Compound & Case & Functional & Shortest Ag-Ag bond length in the cluster [angstrom] & Shortest interatomic distance to H in the surface [angstrom] & net Bader charge of the cluster [e] & Total Hirshfeld spin moment of the cluster [Bohr magnetons] & Energy to detach the cluster from the support with its shape held frozen (positive if bound) [eV] \\
\hline
4-atom Ag nanocluster on the Si(100)-(2×1) surface whose dimer atoms are each terminated by one H & lowest heaped or upright form & r2SCAN+rVV10 & 2.63 & 2.35 & 0.00 & 0.0 & 2.12 \\